DFT results

1. cubic tin diselenide (SnSe2) (Pa-3, cubic): r²SCAN+rVV10 (remark: doubtful: it includes the strain energy of another functional's geometry) energy relative to the 1T phase 238.1 meV atom⁻¹
2. cubic chromium diselenide (CrSe2) (Fd-3m, cubic): LDA (remark: doubtful: it includes the strain energy of another functional's geometry) energy relative to the 1T phase 35.54 meV atom⁻¹
3. cubic hafnium diselenide (HfSe2) (Pa-3, cubic): LDA+SOC (remark: doubtful: it includes the strain energy of another functional's geometry) energy relative to the 1T phase 291.1 meV atom⁻¹
4. cubic hafnium disulfide (HfS2) (Pa-3, cubic): PBE (remark: doubtful: it includes the strain energy of another functional's geometry) energy relative to the 1T phase 269.0 meV atom⁻¹